Simulation summary

AuSb2(001) [Pa-3, no. 205], slab thickness = 6.8 Å; PET-MAD-S 1.6 (machine-learned potential) (remark: doubtful: the cells may differ in a second way, such as a distortion that only some of them made, so their differences needn't come from the stated change); γ_surf: 0.42 J/m2
HfSnO4(010) [Cmmm, no. 65], slab thickness = 3.5 Å; PBE; γ_surf: 1.89 J/m2
Co2AgCu [Cm], (010) surface, 7.7 Å film; EAM (force field); γ_surf: 1.61 J/m2
In2GaAl2As5(010) [Cm, no. 8], slab thickness = 4.2 Å; PET-MAD-S 1.6 (machine-learned potential); γ_surf: 0.56 J/m2
TaSi2(110) [I4/mmm, no. 139], slab thickness = 9.3 Å; PBEsol (remark: doubtful: it includes the strain energy of another functional's geometry); γ_surf: 2.39 J/m2
GdN(110) [Fm-3m, no. 225], slab thickness = 8.7 Å; PET-OMat-S (machine-learned potential); γ_surf: 1.76 J/m2
InGaAsP(11-20) [P3m1, no. 156], slab thickness = 4.1 Å; LDA (remark: doubtful: it includes the strain energy of another functional's geometry); γ_surf: 0.59 J/m2
Li2O [Fm-3m], (111) surface, 21.4 Å film; PBE+D3 (remark: doubtful: it includes the strain energy of another functional's geometry); γ_surf: 1.06 J/m2